When Hf substituting for Zr in C15 ZrV2 in Fd-3m (12.5% Hf) is calculated with DFT-PBE, the density of states within about 0.4 eV of the Fermi level is 1.707 states/eV per atom. We ran rev-vdW-DF2 on S substituting for Te in WTiSe2Te2 in P-6m2 (1 in 8) and found that its density of states within about 0.4 eV of the Fermi level is 0.494 states/eV per atom. When a neutral Ge interstitial in Th2SiGe in Pmc21 (32-atom cell) is calculated with DFT-PBEsol, the density of states within about 0.4 eV of the Fermi level is 0.707 states/eV per atom. We ran DFT-r2SCAN on orthorhombic ordered LiAgSnSb1.5As0.5 in Fmm2 and found that its density of states within about 0.4 eV of the Fermi level is 0.174 states/eV per atom. When orthorhombic Si4CGe3 in Amm2 is calculated with TPSS, the density of states within about 0.4 eV of the Fermi level is 0.140 states/eV per atom. We ran TPSS on Pb substituting for Nb (site 1 of 2) in Ta2Nb4CN2 in C2 (25% Pb) and found that its density of states within about 0.4 eV of the Fermi level is 0.464 states/eV per atom. We ran vdW-DF-cx on the orthorhombic PtPdSi2(100) surface in Pmn21 (slab thickness = 3.6 Å) and found that its density of states within about 0.4 eV of the Fermi level is 0.576 states/eV per atom. When hexagonal SrAlSi in P-6m2 is calculated with RPBE, the density of states within about 0.4 eV of the Fermi level is 0.399 states/eV per atom. When cubic MnAl in Pm-3m is calculated with DFT-PBEsol, the density of states within about 0.4 eV of the Fermi level is 0.927 states/eV per atom, the spin polarisation near the Fermi level is -75.27 % and the largest spin moment on one atom is 1.830 μB. Experiment gives MnAl (τ, P4/mmm) an ordered moment of 1.94 μB (for Mn). We ran DFT-PBE on trigonal SnC3Si12 in P3m1 and found that its density of states within about 0.4 eV of the Fermi level is 0.138 states/eV per atom and its energy of mixing from SnSi3 and CSi3 in the P3m1 structure is 38.59 meV/atom. We ran DFT (LDA) on tetragonal TiN in I4/mmm (at a (001) biaxial strain of -4.5%) and found that its density of states within about 0.4 eV of the Fermi level is 0.352 states/eV per atom. When substitutional Ga on the Ge site in tetragonal GeFe2O4 in I41/amd (substituted fraction x = 1/4) is calculated with DFT (LDA), the density of states within about 0.4 eV of the Fermi level is 0.503 states/eV per atom, the spin polarisation near the Fermi level is -73.88 %, the net spin moment of the cell is 33.01 μB and the largest spin moment on one atom is 3.596 μB.